First-principles data

amorphous InGaZnO4 generated with a cooling rate of 270 K/ps, O atom (bonded to 2 In and 1 Zn; 3.24 Å from the defect) at interstitial H (charge -1; as H on metal; nearest metals Zn at 1.6 Å, In at 2.1 Å, Ga at 2.3 Å, Ga at 2.9 Å and Ga at 3.0 Å) by r²SCAN (remark: not checked against measurements; a learned potential made the glass; usually not the lowest form at this charge; without the cell's charged background, about 0.2 eV higher per unit of positive charge; with the core hole its sign may differ) => O 1s BE shift (initial state only) vs. mean O BE of the defect-free film -0.13 eV, O 1s binding energy shift without final-state effects, relative to the same atom in the absence of the defect -0.11 eV